Calculated properties

| formula | case | theory | remark | ¹⁷O quadrupole coupling constant (C_Q) [MHz] |
|---|---|---|---|---|
| amorphous InGaZnO4 of low density (5.53 g/cm³) | O atom (bonded to 2 In and 1 Ga at 1.85 to 2.13 Å), defect-free, quenched sample 2 | r2SCAN with semicore states | such values missed their lab check; a learned potential made the glass | 5.02 |